First-principles data

With PBEsol, we obtain for a sheet of Mo2SeTe3 (+0.5% uniaxial strain in its plane, at right angles to a shortest lattice vector) (remark: doubtful) an IP of 4.88 eV. With PBE+D3(BJ), we obtain for a nanosheet of Bi2Se2Te (isotropic in-plane strain of +0.75%) an IP of 5.93 eV. Calculations on a nanosheet of W2Te3S (isotropic in-plane strain of -1.5%) with LDA (remark: doubtful) yield an IP of 5.19 eV. With r2SCAN, we obtain for a nanosheet of W2S3Se (remark: doubtful) an IP of 5.51 eV. Calculations on a nanosheet of PTeSbSe2 (fixed PTeAsSe2 cell) with rev-vdW-DF2 (remark: doubtful) yield an IP of 4.74 eV. With PW91, we obtain for a nanosheet of HfSSe (isotropic in-plane strain of +2.4%) (remark: doubtful) an IP of 6.10 eV. With RPBE, we obtain for a nanosheet of WSSe (remark: doubtful) an IP of 5.78 eV. Calculations on a sheet of BiOI (+1% uniaxial strain along a shortest lattice vector) with LAK yield an IP of 6.51 eV. With RPBE, we obtain for a nanosheet of Hg3AsSe4I (remark: doubtful) an IP of 5.58 eV. With r2SCAN, we obtain for a sheet of TiBr3 (-1.5% uniaxial strain along a shortest lattice vector) an IP of 5.16 eV. Calculations on a nanosheet of HfSn3S8 (isotropic in-plane strain of +1%) with LDA yield an IP of 6.77 eV. Calculations on a nanosheet of tungsten diselenide with HSE06 yield an IP of 5.46 eV. Calculations on a nanosheet of GeBiInTe4 with HSE06 (remark: doubtful) yield an IP of 5.42 eV. Calculations on a nanosheet of ScTeCl with LDA yield an IP of 7.09 eV. With PBE, we obtain for a nanosheet of BiSbS3 (remark: doubtful) an IP of 6.19 eV. With HSE06, we obtain for a nanosheet of antimony selenide an IP of 5.58 eV. With PBE, we obtain for a nanosheet of boron nitride an IP of 5.82 eV. Calculations on a nanosheet of Sn3PbS2Se2 (isotropic in-plane strain of +1.5%) with PBE (remark: doubtful) yield an IP of 4.46 eV. With PBEsol, we obtain for a nanosheet of zinc gallate an IP of 5.57 eV. Calculations on a nanosheet of gallium telluride with r2SCAN yield an IP of 5.51 eV. With PBEsol, we obtain for a nanosheet of WTeSe an IP of 4.87 eV. Calculations on a nanosheet of aluminum oxychloride (fixed FeOCl cell) with r2SCAN yield an IP of 8.54 eV. With HSEsol, we obtain for a sheet of P2Se3 (+2% uniaxial strain in its plane, at right angles to a shortest lattice vector, other dimensions held) an IP of 6.03 eV. With PBEsol, we obtain for a sheet of InBCO (remark: doubtful) an IP of 7.27 eV. Calculations on a nanosheet of ScSbSeTe2 with vdW-DF-cx (remark: doubtful) yield an IP of 5.91 eV. Calculations on a nanosheet of WMoO4 with PBE yield an IP of 6.50 eV. With PBEsol, we obtain for a sheet of WMoTe4 (+0.75% uniaxial strain in its plane, at right angles to a shortest lattice vector) an IP of 4.85 eV. With PBE, we obtain for a sheet of BiSbSTe2 (+0.5% biaxial strain in its plane) (remark: doubtful: the k-points may have missed a band edge, or a crossing of bands) an IP of 5.27 eV. With LDA, we obtain for a nanosheet of zirconium disulfide (+1.5% uniaxial strain along the shortest lattice vector, other dimensions fixed) an IP of 6.57 eV. With PBEsol, we obtain for a nanosheet of ScSb3Se2Te4 (uniaxially strained in-plane by +4.8%, normal to a shortest lattice vector, remaining dimensions unchanged) (remark: doubtful) an IP of 5.04 eV. With HSE06, we obtain for a nanosheet of GeNBr (fixed TiNBr cell) an IP of 7.44 eV. With BLYP+D3, we obtain for a nanosheet of Ga6TeSe3S2 (remark: doubtful) an IP of 5.61 eV.